transition-state theory on optB88-vdW//r2SCAN+rVV10 run on pristine Cu(111), reaction [C8H17S]* + HfCl4 → Cl* + [C8H17S]HfCl3 at a full inhibitor layer of 1-octanethiol (bound by OctSH → C8H17S* + ½ H2; 6.1 per nm²), 1.48 nm² supercell, gas pressure 10 Pa (remark: not checked against measurements; from a constrained structure, not a true saddle; the final products' energy is unknown; with estimated vibrations) finished: log10 of the site-normalised net rate (s⁻¹) at 150 °C, parallel reactions not considered = -42.6, log10 of the site-normalised net rate (s⁻¹) at 250 °C, parallel reactions not considered = -34.5, log10 of the site-normalised net rate (s⁻¹) at 350 °C, parallel reactions not considered = -28.9
r2SCAN+rVV10//rev-vdW-DF2 run on NO/HfN(100), Hf/N-terminated surface, lateral cell area: 1.03 nm² (remark: not checked against measurements; the surface itself rearranges) finished: E_ads per adsorbate at 5.8 nm⁻² (average, negative = bound) = -3.11 eV
r2SCAN-D4//ωB97X-D3(BJ) run on production of OH⁻ plus GeH3 by dissociative attachment of a free electron to vapor-phase GeH3(OH) (remark: not checked against measurements) finished: minimum energy thermochemically required for the reaction at 0 K = 2.45 eV
r2SCAN+rVV10 run on 1,3-dimethylimidazol-2-ylidene adsorbed on bare Ru(0001), coverage 0.99 per nm², intact finished: shortest C_ads–Ru_surf bond distance = 2.12 Å, shortest N_ads–Ru_surf bond distance = 2.07 Å, largest Δr(C–N) upon adsorption = 0.093 Å, largest-magnitude change in C-C bond length on adsorption (signed) = 0.077 Å